Computed values

At the harmonic transition-state theory on RPBE//rev-vdW-DF2 level, the loss of one O atom from adsorbed MoO$_2$I$_2$ to the Mo(321) surface, leaving MoOI$_2$* and O*, at a NH precoverage of 12.6 per nm² (1.11 nm² surface supercell) (remark: the barrier may be too high, as the path starts above the reactants' lowest state; the layer rearranges into a higher form than its reference, and a lower one may exist; may be too fast, as any rise to the separated fragments isn't counted) shows a log10 of the reaction probability per collision from the gas (300 °C, if the layer doesn't block it) of 0.0. At the harmonic transition-state theory on optB88-vdW//rev-vdW-DF2 level, the reaction Ru(C6H6)(chd)* → Ru(cyclo[CCHCHCHCHCH])(chd)* + H* on Ru(10-15) precovered with 11.8 H per nm² (1.69 nm² cell, chd: 1,3-cyclohexadiene) (remark: the same calculation in rev-vdW-DF2 missed its lab check on clean surfaces' barriers; may be too fast, as any rise to the separated fragments isn't counted) shows a log10 of the reaction probability per collision from the gas (300 °C, if the layer doesn't block it) of 0.0. According to harmonic transition-state theory on rev-vdW-DF2, the reaction Ir(CH2CHCH2)3* → Ir(CH2CHCH2)2(CH2CCH2)* + H* on Ir(111) precovered with 3.7 NH per nm² (1.61 nm² cell) (remark: this method missed its lab check on clean surfaces' barriers; counts from the reactant's rearranged layer; the top may be too high, as its layer is in a higher form than the reactant's; the search may have missed a lower arrangement of the layer; the barrier may be too low, as DFT didn't follow the whole path; any barrier to entering the layer is left out; may be too fast, as any rise to the separated fragments isn't counted) has a log10 of the reaction probability per collision from the gas (300 °C, if the layer doesn't block it) of -1.5. At the harmonic transition-state theory on rev-vdW-DF2 level, O$_2$(ad) → 2 O(ad) on the MeCp-precovered Rh(111) surface, 1.9 MeCp per nm² (1.57 nm² surface supercell) (remark: this method missed its lab check on clean surfaces' barriers; any barrier to entering the layer is left out) shows a log10 of the reaction probability per collision from the gas (300 °C, if the layer doesn't block it) of 0.0.